{"formula": "reaction Ru(PhEt)(chd)* → Ru(chd)* + PhEt* on Ru(0001) precovered with 5.0 H per nm²", "case": "1.59 nm² cell, PhEt: ethylbenzene, chd: 1,3-cyclohexadiene", "xc": "r2SCAN+rVV10//rev-vdW-DF2", "remark": "the same calculation in rev-vdW-DF2 missed its lab check on clean surfaces' barriers; the search may have missed a lower arrangement of the layer; the path may rise further; only an estimate, as no saddle converged", "activation barrier from the adsorbed reactant [eV]": 1.04}